First-principles data

Task: estimate the r²SCAN with HSE06 band edges result for a nitrogen atom occupying a bismuth lattice site in half-Heusler DyPdBi (under the most favorable growth conditions for the defect).
Answer: formation energy E_f of the defect with charge 0 for a Fermi level at the top of the valence band 4.32 eV

Task: estimate the r²SCAN with HSE06 band edges result for Si on As's site in ZnAs2 [P43212] (site 8b at 0.17 0.69 0.45, in the growth that favours it most).
Answer: formation energy E_f of the defect with charge +1 for a Fermi level at the top of the valence band 1.74 eV, formation energy E_f of the defect with charge 0 for a Fermi level at the top of the valence band 1.48 eV and formation energy E_f of the defect with charge -1 for a Fermi level at the top of the valence band 1.91 eV

Task: estimate the r²SCAN+rVV10 with HSE06 band edges result for a sodium vacancy in NaSmSe2 [R-3m] (under the most favorable growth conditions for the defect) (remark: further charges may be stable).
Answer: formation energy E_f of the defect with charge +1 for a Fermi level at the top of the valence band 1.92 eV, formation energy E_f of the defect with charge 0 for a Fermi level at the top of the valence band 1.77 eV and formation energy E_f of the defect with charge -1 for a Fermi level at the top of the valence band 1.83 eV

Q: What does r²SCAN with HSE06 band edges give for P on Si's site in Cu2ZnSiSe2S2 [C2] (in the growth that favours it most)?
A: The formation energy E_f of the defect with charge +1 for a Fermi level at the top of the valence band is 1.29 eV, the formation energy E_f of the defect with charge 0 for a Fermi level at the top of the valence band is 2.48 eV, the formation energy E_f of the defect with charge -1 for a Fermi level at the top of the valence band is 3.94 eV, the formation energy E_f of the defect with charge -2 for a Fermi level at the top of the valence band is 6.25 eV and the formation energy E_f of the defect with charge -3 for a Fermi level at the top of the valence band is 8.88 eV.

Q: What does r²SCAN+rVV10 with HSE06 band edges give for a cadmium vacancy in Mg2Cd2TeSe3 [C2] (under the most favorable growth conditions for the defect)?
A: The formation energy E_f of the defect with charge +4 for a Fermi level at the top of the valence band is 2.07 eV, the formation energy E_f of the defect with charge +3 for a Fermi level at the top of the valence band is 1.44 eV, the formation energy E_f of the defect with charge +2 for a Fermi level at the top of the valence band is 1.18 eV, the formation energy E_f of the defect with charge 0 for a Fermi level at the top of the valence band is 2.57 eV, the formation energy E_f of the defect with charge -1 for a Fermi level at the top of the valence band is 3.00 eV and the formation energy E_f of the defect with charge -2 for a Fermi level at the top of the valence band is 4.59 eV.

Task: estimate the r²SCAN with HSE06 band edges result for a lithium atom occupying a zinc lattice site in Sr9Cu2Zn4O14 [C2/m] (4i site at (0.39, 0, 0.8), under the growth conditions most favorable for the defect) (remark: further charges may be stable).
Answer: formation energy E_f of the defect with charge +1 for a Fermi level at the top of the valence band 2.00 eV, formation energy E_f of the defect with charge 0 for a Fermi level at the top of the valence band 1.16 eV and formation energy E_f of the defect with charge -1 for a Fermi level at the top of the valence band 2.04 eV

Task: estimate the r²SCAN+rVV10 with HSE06 band edges result for a chlorine atom occupying a sulfur lattice site in BaTb2S4 [Pnma] (4c site at fractional coordinates (0.48, 0.25, 0.28), growth optimized for forming this defect).
Answer: formation energy E_f of the defect with charge +1 for a Fermi level at the top of the valence band -1.99 eV and formation energy E_f of the defect with charge 0 for a Fermi level at the top of the valence band 0.56 eV

Task: estimate the r²SCAN with HSE06 band edges result for a nitrogen atom occupying an oxygen lattice site in Mg3Nb2O8 [Cmce] (8f site at (0, 0.0, 0.24), most favorable growth conditions for the defect).
Answer: formation energy E_f of the defect with charge +1 for a Fermi level at the top of the valence band 1.62 eV, formation energy E_f of the defect with charge 0 for a Fermi level at the top of the valence band 2.94 eV and formation energy E_f of the defect with charge -1 for a Fermi level at the top of the valence band 5.25 eV